First-principles data

1. YNiAl3 (Pnma, #62), +1.5% uniaxial strain along [010]: r2SCAN mean density of states in a window of roughly ±0.4 eV centred on E_F 0.419 states/eV per atom, strain energy E_s 2.089 meV per atom, axial stress under uniaxial loading (tensile positive) 2.524 GPa
2. Pd6MnNiS8 (P2/m, #10), +1% uniaxial strain along [100], other dimensions held: r2SCAN mean density of states in a window of roughly ±0.4 eV centred on E_F 0.258 states/eV per atom, spin polarization around the Fermi energy 4.55 %, max. atomic spin moment m_s 4.000 μB, strain energy E_s 0.824 meV per atom, axial stress under uniaxial loading (tensile positive) 1.630 GPa
3. La2Co2PbGe3Si2 (Iba2, #45): LDA mean density of states in a window of roughly ±0.4 eV centred on E_F 0.384 states/eV per atom
4. Hf2ZrNi4Si4 (Immm, #71), +1% uniaxial strain along [001]: r2SCAN mean density of states in a window of roughly ±0.4 eV centred on E_F 0.352 states/eV per atom, strain energy E_s 1.498 meV per atom, axial stress under uniaxial loading (tensile positive) 3.163 GPa
5. Zr4S5Se2Te (P3m1): HSE06+D3(BJ) (remark: doubtful: the average over energy may be far from the value at the Fermi level itself, and can even change the other way) mean density of states in a window of roughly ±0.4 eV centred on E_F 0.272 states/eV per atom
6. Nb8AlCo3Mo4 (Pm-3m): PBEsol mean density of states in a window of roughly ±0.4 eV centred on E_F 0.809 states/eV per atom, spin polarization around the Fermi energy 9.27 %, max. atomic spin moment m_s 0.745 μB
7. Fe2Ni2OsIr7 (Cmm2, #35): HISS mean density of states in a window of roughly ±0.4 eV centred on E_F 0.436 states/eV per atom, spin polarization around the Fermi energy -0.64 %, max. atomic spin moment m_s 3.676 μB
8. Zr12AlSi5C6 (P-62m, #189), on the lattice of Nb12AlSi5C6: PBEsol mean density of states in a window of roughly ±0.4 eV centred on E_F 0.323 states/eV per atom
9. ordered Ni2Si0.5Ge0.5 (Pmn2_1, #31): LDA mean density of states in a window of roughly ±0.4 eV centred on E_F 0.426 states/eV per atom
10. AgAuCu3In (P-3m1), P-3m1 order with 0% unlike pairs: r2SCAN+D3(BJ)-ATM+SOC mean density of states in a window of roughly ±0.4 eV centred on E_F 0.284 states/eV per atom, E − E(P3m1 ordering) 24.47 meV per atom
11. MgCd2Sc6Al3 (C2/m, #12), on the lattice of MgCd2Sc6In3: r2SCAN+SOC mean density of states in a window of roughly ±0.4 eV centred on E_F 0.684 states/eV per atom
12. BaLa5Te8 (I-4, #82): r2SCAN+D4 mean density of states in a window of roughly ±0.4 eV centred on E_F 0.706 states/eV per atom
13. Hf2SnV2S10 (P-3m1), on the lattice of Hf2SnV2Se10: rVV10 mean density of states in a window of roughly ±0.4 eV centred on E_F 0.440 states/eV per atom, spin polarization around the Fermi energy 84.02 %, max. atomic spin moment m_s 1.300 μB
14. InB3AsPSb2 (I2_12_12_1, #24): PBEsol mean density of states in a window of roughly ±0.4 eV centred on E_F 0.111 states/eV per atom
15. MgIr2O6 (P-42_1m, #113): PBEsol mean density of states in a window of roughly ±0.4 eV centred on E_F 0.588 states/eV per atom, E − E(P42/mnm ordering) 74.06 meV per atom
16. La2CuO4 (Cmce): optB88-vdW mean density of states in a window of roughly ±0.4 eV centred on E_F 0.159 states/eV per atom
17. CsRbAg2Br6 (I-4m2): optB88-vdW mean density of states in a window of roughly ±0.4 eV centred on E_F 0.298 states/eV per atom
18. PdPt3Sn8 (Pm-3m, #221): TM (remark: doubtful) mean density of states in a window of roughly ±0.4 eV centred on E_F 0.428 states/eV per atom
19. TaNb (P4/nmm): PBEsol mean density of states in a window of roughly ±0.4 eV centred on E_F 1.348 states/eV per atom, E − E(Fd-3m ordering) -8.059 meV per atom
20. Co2Sn3 (P-4c2, #116), -2% biaxial strain in the (001) plane: PBEsol mean density of states in a window of roughly ±0.4 eV centred on E_F 0.743 states/eV per atom, direction-averaged in-plane stress σ_ip (positive for tension) -4.220 GPa
21. Hf2V7C6 (P1, #1), on the lattice of Hf2Nb7C6: HSE06 mean density of states in a window of roughly ±0.4 eV centred on E_F 0.416 states/eV per atom
22. NpCu4Al8 (I4/mmm, #139): HSE06 mean density of states in a window of roughly ±0.4 eV centred on E_F 0.208 states/eV per atom, spin polarization around the Fermi energy 6.70 %, max. atomic spin moment m_s 3.695 μB
23. YZnPb (P6_3/mmc, #194), -0.75% biaxial strain in the (11-20) plane: PBEsol mean density of states in a window of roughly ±0.4 eV centred on E_F 0.203 states/eV per atom, strain energy E_s 0.998 meV per atom, direction-averaged in-plane stress σ_ip (positive for tension) -0.929 GPa
24. MnCo3Ga2 (P-3m1), at 6 GPa: r2SCAN mean density of states in a window of roughly ±0.4 eV centred on E_F 0.574 states/eV per atom, spin polarization around the Fermi energy 22.84 %, max. atomic spin moment m_s 3.184 μB